DFT results

Li2CdSnSe2Te2 (C2)
functional: GGA-PBEsol
lowest ω_opt(Γ) (< 0 if imaginary): 42.50 cm⁻¹

MgCd3SeTe3 (P3m1)
functional: HSE
remark: without LO-TO splitting
highest phonon wavenumber at q = 0 (without LO–TO splitting): 264 cm⁻¹

MnRuP4 (P2/m)
functional: AM05
average DOS within approximately ±0.2 eV of the Fermi level: 0.389 states/eV per atom
electron spin polarization in an energy window around E_F: -81.41 %
maximum site-projected spin moment: 1.021 μB

VP2 (vanadium diphosphide) (C2/m, No. 12)
functional: r2SCAN+SOC
calculated energy gap: 0.00 eV

chalcopyrite copper gallium selenide
functional: GGA-PBEsol
remark: without LO-TO splitting
highest phonon wavenumber at q = 0 (without LO–TO splitting): 244 cm⁻¹
lab value: highest zone-centre phonon = 273 cm⁻¹ (chalcopyrite, single crystal, E mode, Raman)

Hf2SnSe4Te2 (P3m1)
functional: optB88-vdW
remark: doubtful: it includes the strain energy of another functional's geometry
E_f: -0.88 eV atom⁻¹

Au4In2SnBi3Sb2 (I-42m, No. 121)
functional: GGA-PBEsol
cell volume per atom: 26.0 A^3/atom

K2NaBi (F-43m, No. 216)
functional: HSE
calculated energy gap: 0.52 eV

NiPdZn2As2 (P-4m2, No. 115)
functional: WC
cell volume per atom: 16.0 A^3/atom

Ta3NbN4O4 (Cm)
functional: GGA-PBEsol
static dielectric constant κ: 43.3

CuIn3P2Te2 (P-4m2, No. 115)
functional: PET-OMat-S+D3(BJ) (machine-learned potential)
bulk modulus: 56 GPa

SrCaAg2Ga2 (P-3m1, No. 164)
functional: GGA-PBEsol
lowest ω_opt(Γ) (< 0 if imaginary): 65.04 cm⁻¹